AuAgS4 (#13)
functional: HSE06
atomic volume: 21 A^3/atom